{"formula": "bcc Mo(111)", "case": "3.6 Å film", "xc": "PBEsol", "mean distance to the nearest neighbour [Å]": 2.477, "distance between the film's outermost nuclei [Å]": 2.305, "shortest distance between two atoms [Å]": 2.305}
{"formula": "anatase-type ZrO2(001)", "sg": "I4_1/amd, no. 141", "case": "8.1 Å film", "xc": "HSE06@PBE", "ionization potential [eV]": 7.15}
{"formula": "tetragonal ordered Hf0.5Zr0.5N(110)", "sg": "P4/mmm, no. 123", "case": "4.6 Å film", "xc": "PBE", "surface energy [J/m²]": 1.45}
{"formula": "hexagonal Nb4C2PS", "sg": "P-6m2, no. 187", "case": "neutral V(C) defect, under +2.4% of biaxial strain in the (0001) plane, 32-atom cell, from the pure elements", "xc": "PBE", "formation energy [eV]": 1.39}
{"formula": "AlYO3", "sg": "P3m1", "case": "(11-20) surface, 9.9 Å film", "xc": "PBEsol", "ionization potential [eV]": 5.95}
{"formula": "rocksalt ThN(001)", "case": "5.1 Å film", "lab value": "ThN (Fm-3m): work function = 3.1 eV", "xc": "r2SCAN+rVV10", "work function [eV]": 3.39}
{"formula": "tetragonal ordered W0.75Mo0.25O3", "sg": "P4/mmm, no. 123", "xc": "PBEsol", "volume [Å³ per atom]": 13.8}
{"formula": "zinc-blende InP", "sg": "F-43m", "lab value": "band gap = 1.3 eV (300 K)", "xc": "HSE06@PBE", "calculated band gap [eV]": 1.11}
{"formula": "trigonal Te(0001)", "sg": "P3_121, no. 152", "case": "10.0 Å film", "lab value": "Te (P3121): work function = 4.7 eV (contact potential)", "xc": "r2SCAN+D3(BJ)", "work function [eV]": 4.64}
{"formula": "Ga2AsSb", "sg": "P3m1", "case": "neutral Sb-on-Ga antisite (next to 1 As and 3 Sb), 36-atom cell, from the pure elements", "xc": "LDA", "remark": "doubtful: it includes the strain energy of another functional's geometry", "formation energy [eV]": 1.84}
{"formula": "monoclinic MoWS2Te2", "sg": "Pm, no. 6", "case": "ultrathin sheet, 1 layer", "xc": "LDA", "work function [eV]": 5.14}
{"formula": "trigonal Si3GeSn2", "sg": "P3m1, no. 156", "case": "neutral V(Ge) defect, 24-atom cell", "xc": "PBEsol", "remark": "doubtful", "density of states within about 0.4 eV of the Fermi level [states/eV per atom]": 0.280}